Simulation summary

Mo(110) (clean) vs. a-SiO₂ (4.1 OH nm⁻²), initial uptake of MoOCl4 after the inhibitor ethanol (100 Pa; a full layer wherever it stays), precursor partial pressure 10 Pa | transition-state theory on r2SCAN+rVV10 (no better than guessing on published processes) (remark: this method missed its lab check on sticking probabilities; first steps on ideal surfaces, not a film's selectivity; one patch of a glass that a learned potential made; the slab has a lower form; this approach missed its lab check on selectivity; uptake on Mo(110) is rough) | log10[uptake rate on Mo(110) / uptake rate on SiO₂] at 250 °C: 1.2